Simulation summary

* monoclinic Na4CoO3 (11-1) surface in Cc: r2SCAN+rVV10 (remark: may be polar) surface energy 0.69 J/m^2
* TaCuO$_3$ in C2/m, no. 12: DFT-PBEsol cell volume per atom 13.8 Å3/atom